First-principles data

Crystal & System & Theory & Remark & Result \\
\hline
a-GaZnO (Ga:Zn = 1:5) & Zn atom (neighbours O at 1.86 and 1.92 Å; H at 1.67 and 2.10 Å; nearest metal Zn at 2.82 Å; 1.59 Å from the defect) at an O vacancy holding two H (charge 0; as two H on metals; the missing O was bonded to 1 Ga and 3 Zn; nearest metals Zn at 1.6 Å, Ga at 2.0 Å, Zn at 2.2 Å, Zn at 2.3 Å and Ga at 3.3 Å) & LAK ΔSCF on r2SCAN geometries & not checked against measurements; a learned potential made the glass & Zn 2p core-level binding energy shift relative to the Zn average in the defect-free film 0.64 eV \\
a-InZnO (In:Zn = 1:3) & Zn atom (with a share of the trapped electrons; neighbours O at 1.93 and 1.97 Å; nearest metal Zn at 2.37 Å; 1.53 Å from the defect) at an O vacancy with one H 3.2 Å away (charge -1; as H on metal; the missing O was bonded to 4 Zn; the metals nearest to the vacant site are Zn at 1.5 Å, Zn at 1.6 Å, Zn at 2.0 Å, Zn at 2.7 Å and Zn at 3.2 Å) & r2SCAN ΔSCF & not checked against measurements; a learned potential made the glass; it may ionize in a larger cell; metals trap two of the electrons, and in HSE06 such forms are almost never as stable as charge +1; without the cell's charged background, about 0.2 eV higher per unit of positive charge & Zn 2p core-level binding energy shift relative to the Zn average in the defect-free film 0.20 eV \\
a-InZnO (In:Zn = 1:2) & Zn atom (neighbours O at 1.87, 1.95 and 2.14 Å; H at 1.57 Å; nearest metal Zn at 2.82 Å; 1.57 Å from the defect) at interstitial H (charge -1; as H on metal; nearest metals Zn at 1.6 Å, In at 1.9 Å, Zn at 2.1 Å, Zn at 2.6 Å and Zn at 3.2 Å) & LAK ΔSCF on r2SCAN geometries & not checked against measurements; a learned potential made the glass; usually not the lowest form at this charge; without the cell's charged background, about 0.2 eV higher per unit of positive charge & Zn 2p core-level binding energy shift relative to the Zn average in the defect-free film -0.09 eV \\
a-GaZnO (Ga:Zn = 1:2) & Zn atom (neighbours O at 1.93, 1.96 and 2.03 Å; H at 1.60 Å; nearest metal Zn at 2.91 Å; 1.6 Å from the defect) at an O vacancy holding two H (charge 0; as two H on metals; the missing O was bonded to 4 Zn; nearest metals Zn at 1.6 Å, Zn at 1.8 Å, Zn at 2.3 Å, Zn at 2.6 Å and Zn at 3.4 Å) & HSE06 ΔSCF on r2SCAN geometries & not checked against measurements; a learned potential made the glass & Zn 2p core-level binding energy shift relative to the Zn average in the defect-free film 0.15 eV \\
amorphous In-Ga-Zn oxide (In:Ga:Zn = 2:1:3) & Zn atom (neighbours O at 1.92, 1.96 and 1.99 Å; H at 1.65 Å; nearest metal Zn at 2.59 Å; 1.65 Å from the defect) at interstitial H (charge -1; as H on metal; nearest metals Zn at 1.6 Å, Zn at 1.7 Å, Ga at 2.5 Å, Zn at 2.5 Å and Ga at 3.0 Å) & r2SCAN ΔSCF & not checked against measurements; a learned potential made the glass; usually not the lowest form at this charge; without the cell's charged background, about 0.2 eV higher per unit of positive charge & Zn 2p core-level binding energy shift relative to the Zn average in the defect-free film 0.26 eV \\
a-HfO$_{2}$-coated a-InGaZn$_{4}$O$_{7}$ & Zn atom (bonded to 4 O at 1.95 to 2.12 Å; 2.0 Å from the defect's centre; 1.5 Å into the amorphous InGaZn4O7 from the interface) at an O vacancy (charge 0; 0.6 Å into the amorphous InGaZn4O7 from the interface) in a stack & HSE06 ΔSCF & atoms' shifts narrowly missed their lab check; one small model of the interface & XPS binding-energy shift of Zn 2p from the same atom's defect-free value -0.12 eV \\
a-InZnO (In:Zn = 1:5) & Zn atom (neighbours O at 1.98, 2.02, 2.02 and 2.49 Å; H at 1.71 Å; nearest metal Zn at 3.12 Å; 1.71 Å from the defect) at interstitial H (charge -1; as H on metal; nearest metals Zn at 1.7 Å, In at 1.9 Å, In at 2.8 Å, Zn at 2.8 Å and Zn at 2.9 Å) & r2SCAN ΔSCF & not checked against measurements; a learned potential made the glass; usually not the lowest form at this charge; without the cell's charged background, about 0.2 eV higher per unit of positive charge & Zn 2p core-level binding energy shift relative to the Zn average in the defect-free film -0.27 eV \\
amorphous InGaZnO_x (In/Ga/Zn molar ratio 5/1/6) & Zn atom (neighbours O at 1.97, 1.98 and 1.98 Å; H at 1.59 Å; nearest metal Zn at 2.84 Å; 1.59 Å from the defect) at an O vacancy with one H 2.5 Å away (charge -1; as H on metal; the missing O was bonded to 2 In and 2 Zn; the metals nearest to the vacant site are In at 1.6 Å, In at 1.9 Å, In at 2.5 Å, Zn at 2.5 Å and Zn at 2.8 Å) & HSE06 ΔSCF on r2SCAN geometries & not checked against measurements; a learned potential made the glass; it may ionize in a larger cell; metals trap two of the electrons, and in HSE06 such forms are almost never as stable as charge +1; includes a lasting rearrangement of the glass; without the cell's charged background, about 0.2 eV higher per unit of positive charge & Zn 2p core-level binding energy shift relative to the Zn average in the defect-free film -0.10 eV \\
InGaZnO$_{4}$ in the amorphous phase & Zn atom (neighbours O at 1.86, 1.99, 2.13 and 2.20 Å; nearest metal Ga at 2.91 Å; 2.14 Å from the defect) at an O vacancy (charge +2; the missing O was bonded to 2 Ga and 1 Zn; nearest metals Zn at 2.1 Å, Ga at 2.4 Å, Zn at 2.9 Å, Ga at 2.9 Å and In at 3.1 Å) & LAK ΔSCF on r2SCAN geometries & not checked against measurements; a learned potential made the glass; without the cell's charged background, about 0.2 eV higher per unit of positive charge & Zn 2p core-level binding energy shift relative to the Zn average in the defect-free film 0.44 eV \\
amorphous InGaZnO_x (In/Ga/Zn molar ratio 1/1/4) & Zn atom (neighbours O at 1.92, 1.93, 1.99 and 2.11 Å; nearest metal Zn at 2.91 Å; 2.34 Å from the defect) at interstitial H (charge +1; as a hydroxyl; nearest metals Zn at 2.3 Å, Ga at 2.6 Å, Ga at 2.7 Å, In at 2.9 Å and Zn at 2.9 Å) & r2SCAN ΔSCF & not checked against measurements; a learned potential made the glass; without the cell's charged background, about 0.2 eV higher per unit of positive charge & Zn 2p core-level binding energy shift relative to the Zn average in the defect-free film -0.02 eV \\
amorphous InGaZnO_x (In/Ga/Zn molar ratio 3/1/1) & Zn atom (neighbours O at 1.94, 1.98 and 2.08 Å; H at 1.61 Å; nearest metal Ga at 2.87 Å; 1.61 Å from the defect) at an O vacancy with one H 2.7 Å away (charge -1; as H on metal; the missing O was bonded to 2 In and 1 Ga; the metals nearest to the vacant site are In at 1.5 Å, Ga at 1.7 Å, In at 2.9 Å, Zn at 3.2 Å and In at 3.3 Å) & r2SCAN ΔSCF & not checked against measurements; a learned potential made the glass; metals trap two of the electrons, and in HSE06 such forms are almost never as stable as charge +1; includes a lasting rearrangement of the glass; without the cell's charged background, about 0.2 eV higher per unit of positive charge & Zn 2p core-level binding energy shift relative to the Zn average in the defect-free film -0.18 eV \\
amorphous Ga-Zn oxide (Ga:Zn = 5:1) & Zn atom (with a share of the trapped electrons; neighbours O at 2.05, 2.08 and 2.13 Å; nearest metal Ga at 2.60 Å; 1.84 Å from the defect) at an O vacancy (charge 0; the missing O was bonded to 2 Ga and 1 Zn; nearest metals Ga at 1.3 Å, Zn at 1.8 Å, Ga at 2.4 Å, Ga at 2.9 Å and Zn at 3.5 Å) & HSE06 ΔSCF on r2SCAN geometries & not checked against measurements; a learned potential made the glass & Zn 2p core-level binding energy shift relative to the Zn average in the defect-free film -0.21 eV \\
a-HfO$_{2}$-coated a-In$_{3}$GaZn$_{2}$O$_{8}$ & Zn atom (bonded to 5 O at 2.02 to 2.29 Å; 2.4 Å from the defect's centre; 0.6 Å into the amorphous In3GaZn2O8 from the interface) at an O vacancy with added H (charge +3; 1.1 Å into the amorphous In3GaZn2O8 from the interface) in a stack & PBEsol ΔSCF on HSE06 geometries & atoms' shifts narrowly missed their lab check; one small model of the interface; includes a wider rearrangement of the stack; atoms move off their sites; the passivant doesn't stay bonded at the defect & XPS binding-energy shift of Zn 2p from the same atom's defect-free value 0.61 eV; initial-state contribution to the Zn 2p core-level shift relative to the same atom without the defect 0.37 eV; final-state component of the Zn 2p CLS vs. the same atom in the defect-free cell 0.24 eV \\
gallium arsenide (GaAs) & defect pair of zinc substituting for gallium and tellurium substituting for arsenic, charge 0, atom: Zn with 3 As at 2.41 Å and 1 Te at 2.68 Å, part of the defect & HSE06 ΔSCF on r2SCAN geometries & such values missed their lab check, which had only other elements; one k-point can split like atoms by about 0.3 eV & Zn 2p core-level shift with respect to Zn_Ga in the -1 charge state 0.48 eV \\
sphalerite (ZnS) & defect pair of a hydrogen interstitial and aluminum substituting for zinc, charge 0, atom: Zn with 4 S at 2.34 to 2.38 Å, 2.3 Å from the defect & r2SCAN ΔSCF & such values missed their lab check, which had only other elements & Zn 2p core-level binding energy shift from the defect-free crystal -0.11 eV; Zn 2p initial-state CLS vs. defect-free bulk -0.18 eV; screening contribution to the Zn 2p binding-energy shift with respect to the pristine crystal 0.07 eV \\